crystal; symmetry; system; method; remark; result
Tl3AsO4; #173; conduction electrons; r2SCAN with spin–orbit coupling; -; "Seebeck coefficient (1e+18 cm⁻³ doping, 300 K) -430 μV/K; Seebeck coefficient (1e+19 cm⁻³ doping, 300 K) -253 μV/K; Seebeck coefficient (1e+20 cm⁻³ doping, 300 K) -167 μV/K; Seebeck coefficient (1e+21 cm⁻³ doping, 300 K) -66 μV/K"
Sr4MnTiO8; #65; -; r2SCAN+U; -; calculated Eg (direct) 2.13 eV
Ba4SeS3; P2/m; -; r2SCAN+rVV10; -; "rms displacement u_rms of S along [100] at T = 298 K 0.114 Å; root-mean-square displacement of sulfur atoms along b at 298 K 0.114 Å; u_rms,∥c(S, 298 K) 0.098 Å"
kesterite Cu2BeSnSe4; -; -; r²SCAN; without LO-TO splitting; top zone-centre optical mode 456 cm-1
Mo3Se2S4; #187; -; r2SCAN+rVV10; -; heat of formation -0.89 eV per atom
CaB2C2; #140; at T = 300 K; r²SCAN; -; "frequency ω at which the normalized cumulative κL of 100 nm grains reaches 50% 296 cm-1; frequency ω at which the normalized cumulative κL of 100 nm grains reaches 90% 702 cm-1"
La2Rh2Ga; Cmce; -; r²SCAN; -; "plasma energy ħω_p 3.2 eV; RMS Fermi speed 0.32 ×10⁶ m/s; electron–phonon coupling-weighted log-average phonon energy ħω_log 6.6 meV; Allen–Dynes root-mean-square phonon frequency ω2 9.0 meV; electron-phonon coupling constant λ times mean square phonon energy 120 meV²; λ-weighted median phonon energy 7.0 meV"
Ba3MnSb2O9; #15; -; r2SCAN+U; -; "Ba root mean square displacement (1D RMSD) at 298 K 0.092 Å; Mn root mean square displacement (1D RMSD) at 298 K 0.074 Å; Sb root mean square displacement (1D RMSD) at 298 K 0.064 Å; O root mean square displacement (1D RMSD) at 298 K 0.105 Å"